Pd9Ge2Bi (P4/mmm) by r²SCAN => formation enthalpy -0.30 eV per atom
tetragonal Ba-Cu-Sn compound BaCu9Sn4 (I4/mcm) by r²SCAN => smallest copper–copper separation d_min 2.54 Å, Cu–Sn nearest-neighbor distance 2.63 Å, Ba–Sn nearest-neighbor distance 3.54 Å
tetragonal Sc2MgInC (scandium magnesium indium carbide) (P4/mmm) by r²SCAN => interband ε2 at 0.5 eV 25, interband ε2 at 0.75 eV 28, interband ε2 at 1 eV 15, interband ε2 at 1.25 eV 12, interband ε2 at 1.5 eV 13, interband ε2 at 2 eV 12
rhombohedral Sn3As2Te2S4 (R-3m) by r2SCAN+rVV10 => m*_DOS (electrons) 0.18 m_e, effective density of states for electrons at T = 300 K 1.9e+18 cm⁻³, E_CB2 − E_CB1 0.40 eV, hole eff. mass 0.20 m_e, hole density-of-states effective mass 0.96 m_e, VB effective density of states at 300 K 2.4e+19 cm⁻³
monoclinic C18H14Cl2N2Pt (C2/c) by r2SCAN+rVV10 => number of 2p electrons per carbon atom in filled states 2.8, barycentre of the filled part of the C 2p band referenced to the valence band edge Ev -5.33 eV, number of 3p electrons per chlorine atom in filled states 5.5, barycentre of the filled part of the Cl 3p band referenced to the valence band edge Ev -2.23 eV
trigonal La3PtGa5O14 (lanthanum platinum gallium oxide) (P321) by r²SCAN => number of 4s electrons per gallium atom in filled states 0.5, barycentre of the filled part of the Ga 4s band referenced to the valence band edge Ev -6.07 eV, number of 4p electrons per gallium atom in filled states 0.7, barycentre of the filled part of the Ga 4p band referenced to the valence band edge Ev -3.96 eV, number of 2p electrons per oxygen atom in filled states 4.9, barycentre of the filled part of the O 2p band referenced to the valence band edge Ev -2.91 eV
triclinic YCuW2O8 (yttrium copper tungsten oxide) (P-1) by r2SCAN shifted to the HSE06 gap => calculated absorption onset relative to the band gap 0.21 eV, energy at which direct absorption first reaches 10 per micrometre 3.06 eV, α_direct at λ = 589 nm 0.00 per μm, limiting efficiency of a 0.5-micrometre-thick solar cell based on the direct absorption spectrum 9.4 %
tetragonal CaRh2P2 (calcium rhodium phosphide) (I4/mmm) by r²SCAN => C11 233 GPa, C12 95.3 GPa, C13 103 GPa, C33 246 GPa, C44 80.5 GPa, C66 97.1 GPa
CaZrO3 (Pnma) by r2SCAN shifted to the HSE06 gap => energy at which direct absorption first reaches 1 per micrometre 5.43 eV, calculated absorption onset relative to the band gap 0.21 eV, energy at which direct absorption first reaches 10 per micrometre 5.73 eV, α_direct at λ = 589 nm 0.00 per μm, limiting efficiency of a 0.5-micrometre-thick solar cell based on the direct absorption spectrum 0.0 %
SmPdP (P63/mmc) by r²SCAN => interband ε2 at 0.5 eV 3.0, interband ε2 at 0.75 eV 2.1, interband ε2 at 1 eV 2.3, interband ε2 at 1.25 eV 9.3, interband ε2 at 1.5 eV 27, interband ε2 at 2 eV 19
75R-SiC by r²SCAN => formation enthalpy -0.30 eV per atom; vs measured: SiC (β, cubic, F-43m): formation enthalpy -65.3 kJ/mol (298 K)
monoclinic Mg-In-Ga compound Mg12In5Ga2 (C2/m) by r²SCAN => calculated bandgap 0.00 eV